Simulation summary

Calculations on SiBPO6 (P212121) with DFT-r2SCAN yield a formation energy of -2.6 eV per atom. Calculations on Ba(OH)2·H2O (Cm) with r2SCAN+rVV10 yield a formation energy of -1.6 eV per atom. In the lab, Ba(OH)2(H2O) (phase not stated) shows a formation enthalpy of -298.4 kcal/mol, or -1.617 eV/atom (298 K). With DFT-r2SCAN, we obtain for GaIr3Ca2 (P63/mmc) a formation energy of -0.6 eV per atom. Calculations on FeMnB (C2/m) with DFT-r2SCAN yield a formation energy of -0.2 eV per atom. Calculations on Ho2S3 (holmium sesquisulfide) (R-3c) with r2SCAN+rVV10 yield a formation energy of -2.4 eV per atom. Calculations on Co2Ba2O5 (C2/c) with r2SCAN+U yield a formation energy of -2.0 eV per atom. Calculations on Hg4PtNi (P4/mmm) with DFT-r2SCAN yield a formation energy of 0.0 eV per atom. Calculations on GaCdPt (P4/nmm) with DFT-r2SCAN yield a formation energy of -0.5 eV per atom. Calculations on Zn2PtCo2 (I4/mmm) with DFT-r2SCAN yield a formation energy of -0.2 eV per atom. Calculations on ScBiBa2O6 (Fm-3m) with DFT-PBE yield a formation energy of -2.4 eV per atom. Calculations on GaBeKAs2 (I-4m2) with r2SCAN+rVV10 yield a formation energy of -0.5 eV per atom. Calculations on RhLa2I2 (P-3m1) with vdW-DF-cx yield a formation energy of -1.1 eV per atom. Calculations on CaSiN2 (calcium silicon nitride) (P41212) with DFT-r2SCAN yield a formation energy of -1.4 eV per atom. Calculations on NdP3O9·3H2O (P-6) with r2SCAN+rVV10 yield a formation energy of -2.1 eV per atom. With DFT-PBE, we obtain for Y2PdSi3 (P6/mmm) a formation energy of -0.9 eV per atom. Calculations on NaLuO2 (P63/mmc) with DFT-PBE yield a formation energy of -2.8 eV per atom. With DFT-r2SCAN, we obtain for Zr2ZnH2 (I4/mmm) a formation energy of -0.5 eV per atom. With DFT-PBE, we obtain for SnAuGd (P63mc) a formation energy of -0.8 eV per atom. With DFT-r2SCAN, we obtain for MgVSiO4 (Imma) a formation energy of -2.8 eV per atom. Calculations on TaScN2 (R-3m) (without spin polarization) with DFT-r2SCAN yield a formation energy of -1.7 eV per atom. Calculations on Hf(CN2)2 (C2/c) with DFT-PBE yield a formation energy of -0.5 eV per atom. With DFT-PBE, we obtain for Ta7Te4 (I-4m2) a formation energy of 0.0 eV per atom. Calculations on Ba2InS3Br (Amm2) with r2SCAN+rVV10 yield a formation energy of -1.9 eV per atom. With PBE0, we obtain for LuLiCs2F6 (Fm-3m) a formation energy of -3.4 eV per atom.